compound, theory, remark, result
amorphous Al62Zr24Mg14 oxide, r²SCAN+rVV10, a learned potential made the glass, gravimetric density 3.805 g cm⁻³; Young's modulus 141 GPa; average coordination number of the cations 4.96; average bond length d_avg 1.929 angstrom; formation energy E_f -3.31 eV atom⁻¹
melt-quenched amorphous Ge14Sb25Te12.8Se48.2 (at.%), a learned potential, -, specific mass 4.926 g cm⁻³; atomic number density ρ_0 31.22 atoms/nm³; average coordination number 2.684